Q: What does optB88-vdW//rev-vdW-DF2 give for the reaction IrCl3* + BH2* → IrCl2* + BH2Cl* on Ir(111) (remark: the same calculation in rev-vdW-DF2 missed its lab check; only an estimate, as no saddle converged; further bonds break past the saddle)?
A: The E_act vs. separately adsorbed reactants is 0.43 eV.

Q: What does RPBE//rev-vdW-DF2 give for the Langmuir–Hinshelwood step RhCl(CO)₂* + B* → Rh(CO)₂* + BCl* on the (111) surface of Rh precovered with 23.8 B per nm² (1.01 nm² surface supercell) (remark: the surface itself rearranges; an adsorbed state may be short-lived; it may split as it lands; the layer has a lower arrangement that the search missed; the barrier may be too high, as the path starts above the reactants' lowest state; the layer rearranges into a lower form than its reference)?
A: The E_act vs. separately adsorbed reactants is 2.21 eV.

Task: estimate the rev-vdW-DF2 result for the reaction CH3C(CH3)O* + O* → CH3C(CH2)O* + OH* on Mo(110) (remark: this method missed its lab check).
Answer: E_act vs. separately adsorbed reactants 1.32 eV

Task: estimate the RPBE//rev-vdW-DF2 result for the reaction NH* + O* → OH* + N* on Sc/Si-terminated ScSi(010) (axes c < a < b) (remark: the program warned about an electronic state; a lower minimum lies just before the saddle).
Answer: E_act vs. separately adsorbed reactants 0.28 eV